Compound; System; Functional; Result
zinc blende GaN with Zn on 6.25% of the cation sites and W on 2.08% of the cation sites; stress-free, one quasi-random Ga44Zn3WN48 cell; r²SCAN+rVV10; "average Bader charge of Ga 1.65 e; average Bader charge of Zn 1.10 e; average Bader charge of W 2.48 e; average Bader charge of N -1.64 e"
rock salt GaN with Li on 2.08% of the cation sites and Hf on 4.17% of the cation sites; stress-free, one quasi-random Ga45Hf2LiN48 cell; r²SCAN+rVV10; "average Bader charge of Ga 1.75 e; average Bader charge of Li 0.89 e; average Bader charge of Hf 2.45 e; average Bader charge of N -1.76 e"
(Li, P) co-doped layered hexagonal GaN with 8.33% Li and 8.33% P on the cation sites, layers held flat; stress-free, one quasi-random Ga40Li4P4N48 cell; r²SCAN+rVV10; "average Bader charge of Ga 1.70 e; average Bader charge of Li 0.87 e; average Bader charge of P 3.34 e; average Bader charge of N -1.76 e"